DFT results

Crystal; Symmetry; System; Method; Remark; Result
hydrogen-terminated Si(110) surface; -; loss peak (mostly the Si-H stretch of SiH bonded to Ge and two Si) in the infrared difference spectrum (after less before, reacting groups only, field normal to the surface, 20 cm-1 line width) of the step H* + H* → H2(g) (at two bonded surface atoms (Ge-H and Ge-H)), 1.3 nm² cell; r2SCAN+rVV10; the product may have lower forms; ν̃_harm 2152 cm^-1
β-Si₃N₄; -; Mg at the Si position (MgSi), charge -2, Cs symmetry, local vibrational mode: the highest of 3, mostly of atoms other than the defect's Mg; r2SCAN; -; ν_harm 1215 cm^-1
quartz (SiO₂); P3₂21; H–vacancy complex (Hᵢ–V_O), charge -1, C1 symmetry, local vibrational mode: the highest of 2, mainly a stretch of Si-H; r2SCAN; -; "ν_harm 1980 cm^-1; harmonic frequency with the defect's H replaced by D 1422 cm^-1; harmonic frequency with one ²⁸Si atom 1.53 Å from the defect's H replaced by ³⁰Si 1978 cm^-1"
alpha-Al2O3; R-3c; interstitial H next to interstitial H, charge +2, C1 symmetry, local vibrational mode: the 6th highest of 6, shared by the defect's H and H; r2SCAN; -; ν_harm 984 cm^-1
monoclinic HfO₂; P2₁/c; N–Mg complex (NO–MgHf), charge +2, at a 3-fold site of O, C1 symmetry, local vibrational mode: the 2nd highest of 2, an asymmetric O-N-O stretch; PBEsol at r2SCAN's lattice; its lab check passed, but had no case like this; ν_harm 923 cm^-1
4H-SiC; P6₃mc; C–Sc complex (Cᵢ–Sc_Si), 4H polytype, charge -2, Cs symmetry, local vibrational mode: the 3rd highest of 3, in a phonon gap; PBEsol at r2SCAN's lattice; its lab check passed, but had no case like this; ν_harm 648 cm^-1